LiCl·H2O in Pmma, (011) surface
functional: r²SCAN+rVV10
specific surface energy: 0.32 J m⁻²

Be4PoSe3 in I-42m
functional: r²SCAN+rVV10
incompressibility: 72 GPa

triclinic KNa7Pt8As8S16 in #1
functional: r²SCAN+rVV10
magnetization M: 0.00 Bohr magnetons per atom

orthorhombic BaSc2Te4 in #62, (100)-oriented surface
functional: the study of adsorption in HSE06 (starting from r²SCAN's structures)
ΔE_ads(CO) at the HSE06 level: -0.54 eV

AcRhSi3 in Cmmm
functional: r²SCAN
V/N: 20.4 Å^3/atom

rhombohedral NiGaSn in #166
functional: r²SCAN
magnetization M: 0.00 Bohr magnetons per atom

cubic La3Cu3Sb4 in #220
functional: r²SCAN+rVV10
V/N: 23.9 Å^3/atom

monoclinic CaHg2O2 in #12
functional: r²SCAN
ΔEf: -1.51 eV/atom

hexagonal HfRu3Be2Al6 in #191, (20-21)-oriented surface
functional: r²SCAN
WF: 4.59 eV

Mg4TeSe3 in R-3m
functional: r²SCAN+rVV10
shear modulus G: 44 GPa
elastic modulus: 106 GPa

boron carbide (B13C2), (11-20)-oriented surface
functional: r²SCAN
specific surface energy: 3.06 J m⁻²

triclinic Cd15SnGe16N32 in #1
functional: r²SCANh
calculated band gap Eg: 0.93 eV

orthorhombic Zn3CoSe4 in #26
functional: r²SCAN
magnetization M: 0.00 Bohr magnetons per atom

orthorhombic NiPd5 in #65
functional: r²SCAN
density: 11.34 g/cm^3
E_compound − E_competing phases: 12 meV/atom
E_coh: 4.20 eV/atom
electronic density of states at the Fermi level N(EF): 0.86 per eV per atom

tetragonal MgBeTe2 in #122
functional: DD-RSH-CAM with spin-orbit coupling
calculated DD-RSH-CAM minimum direct gap minus fundamental gap: 0.00 eV

monoclinic LiAl5Sb4Te2 in #5
functional: derived from HSE06, and from the study of doping limits (r²SCAN+rVV10, against HSE06's band edges)
width of the Fermi-level window between the doping limits: 0.73 eV